{"formula": "hydrogenated amorphous silicon carbon nitride (SiCN:H) with 21 at.% H (model composition Si46N32C26H28)", "case": "one Xe atom, at one cell's lowest site, centred 2.22 Å from the nearest atom of the undisturbed glass, closest contact Xe to H 2.30 Å, at rest", "xc": "r2SCAN+rVV10", "remark": "the glass is a bond-switching model", "maximum guest harmonic frequency in the frozen-host approximation [cm^-1]": 120, "guest harm. vib. freq. (2nd highest, glass fixed) [cm^-1]": 100, "ω_harm of the guest (3rd highest mode, fixed host) [cm^-1]": 80}
{"formula": "glassy SiO2", "case": "one CO molecule, at one cell's bottleneck, in a ring of 8 Si and 8 O atoms, centred 2.08 Å from the nearest atom of the undisturbed glass, closest contact O to O 2.57 Å, at the transition state", "xc": "r2SCAN+rVV10", "remark": "a learned potential made the glass", "maximum guest harmonic frequency in the frozen-host approximation [cm^-1]": 2160, "guest harm. vib. freq. (2nd highest, glass fixed) [cm^-1]": 270, "ω_harm of the guest (3rd highest mode, fixed host) [cm^-1]": 250, "harmonic vibrational frequency of the guest's 4th highest mode with the glass atoms frozen [cm^-1]": 200, "harmonic vibrational frequency of the guest's 5th highest mode with the glass atoms frozen [cm^-1]": 160}
{"formula": "amorphous Si44N62H26 (a model of SiN:H at 20 at.% H concentration)", "case": "one He atom, at one cell's bottleneck, in a ring of 9 Si and 9 N atoms, centred 1.5 Å from the nearest atom of the undisturbed glass, closest contact He to H 1.73 Å, at the transition state", "xc": "r2SCAN+rVV10", "remark": "the glass is a bond-switching model", "maximum guest harmonic frequency in the frozen-host approximation [cm^-1]": 590, "guest harm. vib. freq. (2nd highest, glass fixed) [cm^-1]": 300}
{"formula": "phosphosilicate glass with one P to eight Si (modelled as Si32P4O74)", "case": "one triplet O2 molecule, at one cell's lowest site, centred 2.73 Å from the nearest atom of the undisturbed glass, closest contact O to O 2.78 Å, at rest", "xc": "r2SCAN+rVV10", "remark": "the glass is a bond-switching model; the search can miss sites where the gas takes an electron or reacts", "maximum guest harmonic frequency in the frozen-host approximation [cm^-1]": 1640, "guest harm. vib. freq. (2nd highest, glass fixed) [cm^-1]": 160, "ω_harm of the guest (3rd highest mode, fixed host) [cm^-1]": 130, "harmonic vibrational frequency of the guest's 4th highest mode with the glass atoms frozen [cm^-1]": 110, "harmonic vibrational frequency of the guest's 5th highest mode with the glass atoms frozen [cm^-1]": 80, "harmonic vibrational frequency of the guest's 6th highest mode with the glass atoms frozen [cm^-1]": 50}
{"formula": "C96H54 model of a-C:H at 36 at% H", "case": "one Ar atom, at one cell's bottleneck, in a ring of 21 C atoms, centred 1.32 Å from the nearest atom of the undisturbed glass, closest contact Ar to H 2.17 Å, at the transition state", "xc": "r2SCAN+rVV10", "remark": "the glass is a bond-switching model", "maximum guest harmonic frequency in the frozen-host approximation [cm^-1]": 260, "guest harm. vib. freq. (2nd highest, glass fixed) [cm^-1]": 150}
{"formula": "fluorine-doped silicate glass (SiOF) with 7 at% F (Si36F8O68 supercell)", "case": "one Cl2 molecule, at one cell's bottleneck, in a ring of 11 Si and 11 O atoms, centred 2.14 Å from the nearest atom of the undisturbed glass, closest contact Cl to O 2.73 Å, at the transition state", "xc": "r2SCAN+rVV10", "remark": "the glass is a bond-switching model", "maximum guest harmonic frequency in the frozen-host approximation [cm^-1]": 560, "guest harm. vib. freq. (2nd highest, glass fixed) [cm^-1]": 210, "ω_harm of the guest (3rd highest mode, fixed host) [cm^-1]": 180, "harmonic vibrational frequency of the guest's 4th highest mode with the glass atoms frozen [cm^-1]": 160, "harmonic vibrational frequency of the guest's 5th highest mode with the glass atoms frozen [cm^-1]": 100}
{"formula": "OSG network (SiCOH) of composition Si27C18O45H54 with 1.5 silicon atoms per CH3 group", "case": "one H2O molecule, at one cell's lowest site, centred 1.96 Å from the nearest atom of the undisturbed glass, closest contact H to O 2.15 Å, at rest", "xc": "r2SCAN+rVV10", "remark": "the glass is a bond-switching model", "harmonic vibrational frequency of the guest's 7th highest mode with the glass atoms frozen [cm^-1]": 160, "harmonic vibrational frequency of the guest's 8th highest mode with the glass atoms frozen [cm^-1]": 100, "harmonic vibrational frequency of the guest's 9th highest mode with the glass atoms frozen [cm^-1]": 80}
{"formula": "Si40O40N18C10H14 model of amorphous SiOCN with 11 at.% hydrogen", "case": "one HCl molecule, at one cell's bottleneck, centred 1.96 Å from the nearest atom of the undisturbed glass, closest contact H to O 2.07 Å, at the transition state", "xc": "r2SCAN+rVV10", "remark": "the glass is a bond-switching model; for the intact gas, which may also react with the glass", "maximum guest harmonic frequency in the frozen-host approximation [cm^-1]": 2860, "guest harm. vib. freq. (2nd highest, glass fixed) [cm^-1]": 440, "ω_harm of the guest (3rd highest mode, fixed host) [cm^-1]": 240, "harmonic vibrational frequency of the guest's 4th highest mode with the glass atoms frozen [cm^-1]": 140, "harmonic vibrational frequency of the guest's 5th highest mode with the glass atoms frozen [cm^-1]": 110}
{"formula": "glassy Si4O5N2", "case": "one H2 molecule, at one cell's lowest site, centred 2.89 Å from the nearest atom of the undisturbed glass, closest contact H to O 2.73 Å, at rest", "xc": "r2SCAN+rVV10", "remark": "a learned potential made the glass", "maximum guest harmonic frequency in the frozen-host approximation [cm^-1]": 4340, "guest harm. vib. freq. (2nd highest, glass fixed) [cm^-1]": 330, "ω_harm of the guest (3rd highest mode, fixed host) [cm^-1]": 300, "harmonic vibrational frequency of the guest's 4th highest mode with the glass atoms frozen [cm^-1]": 260, "harmonic vibrational frequency of the guest's 5th highest mode with the glass atoms frozen [cm^-1]": 180, "harmonic vibrational frequency of the guest's 6th highest mode with the glass atoms frozen [cm^-1]": 120}
{"formula": "Si28B24N54C8H10 model of amorphous SiBCN with 8 at.% hydrogen", "case": "one HF molecule, at one cell's lowest site, centred 2.51 Å from the nearest atom of the undisturbed glass, closest contact H to N 1.53 Å, at rest", "xc": "r2SCAN+rVV10", "remark": "the glass is a bond-switching model; for the intact gas, which may also react with the glass", "maximum guest harmonic frequency in the frozen-host approximation [cm^-1]": 2430, "guest harm. vib. freq. (2nd highest, glass fixed) [cm^-1]": 1070, "ω_harm of the guest (3rd highest mode, fixed host) [cm^-1]": 1030, "harmonic vibrational frequency of the guest's 4th highest mode with the glass atoms frozen [cm^-1]": 270, "harmonic vibrational frequency of the guest's 5th highest mode with the glass atoms frozen [cm^-1]": 70, "harmonic vibrational frequency of the guest's 6th highest mode with the glass atoms frozen [cm^-1]": 50}
{"formula": "hydrogenated amorphous silicon carbon nitride (SiCN:H) with 39 at.% H (model composition Si36N22C28H54)", "case": "one HCl molecule, at one cell's bottleneck, in a ring of 9 Si, 6 C and 3 N atoms, centred 2.03 Å from the nearest atom of the undisturbed glass, closest contact H to C 1.95 Å, at the transition state", "xc": "r2SCAN+rVV10", "remark": "the glass is a bond-switching model; for the intact gas, which may also react with the glass; the top is approximate, as no saddle converged", "maximum guest harmonic frequency in the frozen-host approximation [cm^-1]": 2150, "guest harm. vib. freq. (2nd highest, glass fixed) [cm^-1]": 680, "ω_harm of the guest (3rd highest mode, fixed host) [cm^-1]": 630, "harmonic vibrational frequency of the guest's 4th highest mode with the glass atoms frozen [cm^-1]": 230, "harmonic vibrational frequency of the guest's 5th highest mode with the glass atoms frozen [cm^-1]": 140}
{"formula": "BPSG dielectric containing three boron and two phosphorus atoms per 14 silicon atoms (represented by Si28B6P4O75)", "case": "one H2O molecule, at one cell's bottleneck, in a ring of 8 Si, 2 B, 1 P and 11 O atoms, centred 2.04 Å from the nearest atom of the undisturbed glass, closest contact H to O 1.58 Å, at the transition state", "xc": "r2SCAN+rVV10", "remark": "the glass is a bond-switching model; a lower path may be missing", "harmonic vibrational frequency of the guest's 7th highest mode with the glass atoms frozen [cm^-1]": 380, "harmonic vibrational frequency of the guest's 8th highest mode with the glass atoms frozen [cm^-1]": 310}
{"formula": "CH2-bridged OSG (SiCOH) with CH2 at 25% of the bridging sites (modeled as Si32C16O48H32)", "case": "one triplet O2 molecule, at one cell's bottleneck, centred 1.78 Å from the nearest atom of the undisturbed glass, closest contact O to H 2.22 Å, at the transition state", "xc": "r2SCAN+rVV10", "remark": "the glass is a bond-switching model; the search can miss sites where the gas takes an electron or reacts", "maximum guest harmonic frequency in the frozen-host approximation [cm^-1]": 1630, "guest harm. vib. freq. (2nd highest, glass fixed) [cm^-1]": 190, "ω_harm of the guest (3rd highest mode, fixed host) [cm^-1]": 160, "harmonic vibrational frequency of the guest's 4th highest mode with the glass atoms frozen [cm^-1]": 100, "harmonic vibrational frequency of the guest's 5th highest mode with the glass atoms frozen [cm^-1]": 80}
{"formula": "x = 1.5 composition of a-SiOₓ modeled by Si44O66", "case": "one H2O molecule, at one cell's lowest site, centred 2.69 Å from the nearest atom of the undisturbed glass, closest contact H to O 1.88 Å, at rest", "xc": "r2SCAN+rVV10", "remark": "the glass is a bond-switching model", "harmonic vibrational frequency of the guest's 7th highest mode with the glass atoms frozen [cm^-1]": 230, "harmonic vibrational frequency of the guest's 8th highest mode with the glass atoms frozen [cm^-1]": 130, "harmonic vibrational frequency of the guest's 9th highest mode with the glass atoms frozen [cm^-1]": 100}
{"formula": "hydrogenated amorphous silicon carbide (SiC:H) with 42% H (modelled as Si40C44H60)", "case": "one H2O molecule, at one cell's lowest site, centred 2.37 Å from the nearest atom of the undisturbed glass, closest contact H to H 1.56 Å, at rest", "xc": "r2SCAN+rVV10", "remark": "the glass is a bond-switching model", "maximum guest harmonic frequency in the frozen-host approximation [cm^-1]": 3680, "guest harm. vib. freq. (2nd highest, glass fixed) [cm^-1]": 3590, "ω_harm of the guest (3rd highest mode, fixed host) [cm^-1]": 1590, "harmonic vibrational frequency of the guest's 4th highest mode with the glass atoms frozen [cm^-1]": 430, "harmonic vibrational frequency of the guest's 5th highest mode with the glass atoms frozen [cm^-1]": 400, "harmonic vibrational frequency of the guest's 6th highest mode with the glass atoms frozen [cm^-1]": 350}
{"formula": "amorphous SiO2 with one OH group per six Si atoms (Si36O75H6 model)", "case": "one H2O molecule, at one cell's lowest site, centred 2.45 Å from the nearest atom of the undisturbed glass, closest contact O to H 1.73 Å, at rest", "xc": "r2SCAN+rVV10", "remark": "the glass is a bond-switching model", "maximum guest harmonic frequency in the frozen-host approximation [cm^-1]": 3770, "guest harm. vib. freq. (2nd highest, glass fixed) [cm^-1]": 3690, "ω_harm of the guest (3rd highest mode, fixed host) [cm^-1]": 1620, "harmonic vibrational frequency of the guest's 4th highest mode with the glass atoms frozen [cm^-1]": 530, "harmonic vibrational frequency of the guest's 5th highest mode with the glass atoms frozen [cm^-1]": 460, "harmonic vibrational frequency of the guest's 6th highest mode with the glass atoms frozen [cm^-1]": 290}
{"formula": "organosilicate glass (SiCOH) with one methyl group to each Si (modelled as Si22C22O33H66)", "case": "one H2O molecule, at one cell's bottleneck, centred 1.65 Å from the nearest atom of the undisturbed glass, closest contact H to H 2.07 Å, at the transition state", "xc": "r2SCAN+rVV10", "remark": "the glass is a bond-switching model; a lower path may be missing", "maximum guest harmonic frequency in the frozen-host approximation [cm^-1]": 3850, "guest harm. vib. freq. (2nd highest, glass fixed) [cm^-1]": 3720, "ω_harm of the guest (3rd highest mode, fixed host) [cm^-1]": 1630, "harmonic vibrational frequency of the guest's 4th highest mode with the glass atoms frozen [cm^-1]": 380, "harmonic vibrational frequency of the guest's 5th highest mode with the glass atoms frozen [cm^-1]": 300, "harmonic vibrational frequency of the guest's 6th highest mode with the glass atoms frozen [cm^-1]": 250}
{"formula": "glassy Si2N2O", "case": "one N2 molecule, at one cell's lowest site, centred 3.21 Å from the nearest atom of the undisturbed glass, closest contact N to O 3.08 Å, at rest", "xc": "r2SCAN+rVV10", "remark": "a learned potential made the glass; for the intact gas, which may also react with the glass", "maximum guest harmonic frequency in the frozen-host approximation [cm^-1]": 2490, "guest harm. vib. freq. (2nd highest, glass fixed) [cm^-1]": 140, "ω_harm of the guest (3rd highest mode, fixed host) [cm^-1]": 120, "harmonic vibrational frequency of the guest's 4th highest mode with the glass atoms frozen [cm^-1]": 90, "harmonic vibrational frequency of the guest's 5th highest mode with the glass atoms frozen [cm^-1]": 80, "harmonic vibrational frequency of the guest's 6th highest mode with the glass atoms frozen [cm^-1]": 60}